Calculated properties

PBEsol on HSE06 geometries gives Fe on a lattice site in C [Fd-3m] (charge -1, spin 1/2, about C3v symmetry, nucleus: Fe with 4 C at 1.75 Å, part of the defect and with the most spin) a net spin on the atom (in its Voronoi cell) of 0.523 electrons.

HSE06 hybrid DFT predicts that K at the Si position in zircon (ZrSiO4) (μ_i = μ_i(pure element) for every species) (remark: not checked against measurements) has a formation energy with Fermi level in mid gap of 11.22 eV, a most stable charge with Fermi level in mid gap of -3 e, a formation energy with Fermi level at valence band top (charge +2) of 8.55 eV, a formation energy with Fermi level at valence band top (charge +1) of 10.25 eV, a formation energy with Fermi level at valence band top (charge 0) of 12.46 eV and a formation energy with Fermi level at valence band top (charge -1) of 14.74 eV.

TASK on r2SCAN geometries gives β-Ga2O3 (C2/m) with I on 5.56% of the O sites (3.2×10²¹ cm⁻³) (periodic array of neutral dopants, site beside 3 Ga (1 of them tetrahedral), at the undoped r2SCAN lattice, no spin-orbit coupling) (remark: the same calculation in HSE06 missed its lab check) an optical effective mass along a (undoped host with as many electrons in rigid bands) of 0.648 m_e, an optical effective mass along b (undoped host with as many electrons in rigid bands) of 0.576 m_e and an optical effective mass normal to a and b (undoped host with as many electrons in rigid bands) of 0.571 m_e.

transition-state theory on r2SCAN+rVV10 gives the etch step (*Ge)2(*GeI)GeI + HF(g) → (*Ge)2GeIF + *GeHI (HF breaking the Ge-Ge dimer bond) on Ge(100)-(2×1), with one I on each dimer atom (1.28 nm² cell) (remark: this method missed its lab check on barriers; a lower path may exist) a log10 of the rate of crossing the barrier in s⁻¹ (from the gas at 1 Torr, per free site, 25 °C) of -28.5, a log10 of the rate of crossing the barrier in s⁻¹ (from the gas at 1 Torr, per free site, 250 °C) of -15.0, a log10 of the rate of crossing the barrier in s⁻¹ (from the gas at 1 Torr, per free site, 600 °C) of -7.7, a log10 of the rate constant of crossing the barrier in s⁻¹ (from the adsorbed state, 25 °C) of -23.6 and a log10 of the rate constant of crossing the barrier in s⁻¹ (from the adsorbed state, 250 °C) of -8.7.

CCSD(T)//ωB97X-D3(BJ) predicts that the gas-phase ligand exchange SiH2(CH3)(N(CH3)2) + AlH3 → SiH3N(CH3)2 + AlH2(CH3) (remark: not checked against measurements) has an activation enthalpy at 298 K (from separated reactants, singlet path) of 56.0 kJ/mol.

transition-state theory on ωB97M-V//r2SCAN+rVV10 predicts that the reaction O-SnI3* + H2O → O-SnI2(OH)* + HI (co-reactant's ligand exchange; following O-H* + SnI4 → O-SnI3* + HI; the grafted Sn is bonded to two O of the surface; one surface proton has also moved) on hydroxylated (0001) surface of wurtzite-type ZnO, bearing 5.6 bridging OH groups per square nanometre (in-plane supercell area 1.08 nm²) (remark: r2SCAN+rVV10 missed its lab check on barriers; other bonds change too; the barrier may be largely the molecule's release from another site; the polar slab has an unscreened field; the saddle may be that of another motion) has a log10 of the rate of crossing the barrier in s⁻¹ (from the gas at 1 Torr, per free site, 300 °C) of -11.1, a log10 of the rate of crossing the barrier in s⁻¹ (from the gas at 1 Torr, per free site, 400 °C) of -9.1, a log10 of the rate constant of crossing the barrier in s⁻¹ (from the adsorbed state, 100 °C) of -23.7, a log10 of the rate constant of crossing the barrier in s⁻¹ (from the adsorbed state, 200 °C) of -15.9, a log10 of the rate constant of crossing the barrier in s⁻¹ (from the adsorbed state, 300 °C) of -10.7 and a log10 of the rate constant of crossing the barrier in s⁻¹ (from the adsorbed state, 400 °C) of -7.1.

ωB97M-V//ωB97X-D3(BJ) gives the gas-phase dissociation Mn(CF3)(CO)5⁻ (in loosely held pieces) → Mn(CO)5⁻ + CF3 (remark: not checked against measurements; far from the other functionals; the double hybrid and the other functionals disagree) a dissociation energy at 0 K of 1.44 eV.

HSE06 ΔSCF on r2SCAN+rVV10 geometries predicts that an N atom (bonded to 2 C, and to In of the surface) of intact adsorbed pyridine on clean In2O3(111) (bixbyite, space group Ia-3) (adsorbed at a surface density of 0.56 × 10¹⁴ per cm²) (remark: not checked against measurements) has a core-level N 1s binding-energy shift (relative to N bonded to 2 C in gaseous pyridine) of 0.62 eV.

LAK on r2SCAN geometries gives an O atom (bonded to 3 In and 1 Zn; 3.80 Å from the defect) at an O vacancy with one H 2.5 Å away (charge -1; as H on metal; the missing O was bonded to 4 In; the metals nearest to the vacant site are In at 1.9 Å, In at 2.0 Å, In at 2.5 Å, In at 2.7 Å and Ga at 3.6 Å) in a-InGaZnO4 at a low density of 5.53 g/cm³ (remark: such values missed their lab check; a learned potential made the glass; metals trap two of the electrons, and in HSE06 such forms are almost never as stable as charge +1; includes a lasting rearrangement of the glass) a quadrupole coupling C_Q of ¹⁷O of -1.30 MHz.

r2SCAN meta-GGA predicts that a Ga atom (bonded to 4 O; 3.75 Å from the defect) at an O vacancy (charge +2; the missing O was bonded to 2 Ga and 1 Zn; nearest metals Zn at 2.4 Å, Ga at 2.5 Å, Ga at 2.8 Å, Ga at 2.9 Å and Zn at 3.3 Å) in amorphous GaZnO_x (Ga/Zn = 2/1) (remark: such values missed their lab check; a learned potential made the glass) has a quadrupole coupling C_Q of ⁷¹Ga of 14.9 MHz and a field-gradient asymmetry η of 0.38.

r2SCAN meta-GGA predicts that Cr diffusion via vacancies in intermetallic Ru2Al3 [I4/mmm] (replacing ruthenium, with a ruthenium-site vacancy as its partner) (remark: not checked against measurements) has a solute-vacancy binding energy (positive if they attract) of 0.03 eV.

TASK on r2SCAN geometries predicts that InSb (F-43m) with Ge on 3.12% of the In sites (4.5×10²⁰ cm⁻³) (periodic array of neutral dopants, at the undoped r2SCAN+rVV10 lattice, no spin-orbit coupling) (remark: the same calculation in HSE06 missed its lab check) has a calculated change in the band gap on doping (between the host-like band edges) of -0.224 eV.